At the transition-state theory on HSE06-D3(BJ)//r2SCAN+rVV10 level, Si(NCO)4 adsorbed on amorphous SiO2 with 4.1×10¹⁴ OH/cm² (A = 1.45 nm², P = 10 Pa) (remark: not checked against measurements; one patch of a glass that a learned potential made; the reference surface relaxed to a lower form; the slab has a lower form) shows a log10 of the equilibrium fractional coverage by the intact molecule, ignoring reactions (250 °C) of -5.2. At the r2SCAN on r2SCAN+rVV10 geometries level, a (001) slab in vacuum with 6 cation layers cleaved from bulk θ-Al2O3 (space group C2/m) (indexed with a = 11.8 Å, b = 2.9 Å, c = 5.6 Å, (2×1) slab, each surface with 3 adsorbed HF per 34 Å²) (remark: not checked against measurements; some molecules are loosely bound and turn easily; sensitive to the arrangement of H) shows a magnitude of the difference between its faces' vacuum levels of 0.01 eV. According to LC-ωPBE-D3(BJ)/SMD//B3LYP-D4, the aqueous cleavage of the Si-N bond of Si(OH)3-N(SiH3)2 (a cluster model of silicon nitride) by acid hydrolysis with H3O⁺ (3 further explicit waters, etchant at 1 mol/L, associative path) (remark: this method missed its lab check; the change with temperature is unreliable; ωB97M-V's Si-N barriers are far below those from measured etch rates) has a log10 of the Eyring rate per bond in s⁻¹ (80 °C, 1 mol/L of etchant) of 0.1 and a log10 of the Eyring rate per bond in s⁻¹ (160 °C, 1 mol/L of etchant) of 0.6. According to HSE06 + one-dimensional multiphonon theory, a substitutional Ni impurity at the Si site in zincblende Si0.5Ge0.5 (ordered compound, not a random alloy, M_tot(q = -1) = 1 μB, M_tot(q = -2) = 2 μB) (remark: the spin is unsure; from an extrapolated curve; other routes probably dominate; such values missed their lab check badly, and real capture can be far faster) has a direct multiphonon capture cross-section at 300 K (hole capture at charge -2) of 3e-22 cm², a direct multiphonon capture cross-section at 450 K (hole capture at charge -2) of 1.4e-19 cm², a direct multiphonon capture coefficient at 300 K (hole capture at charge -2) of 5.1e-15 cm³/s and an activation energy of the capture cross-section near 300 K (hole capture at charge -2) of 0.45 eV.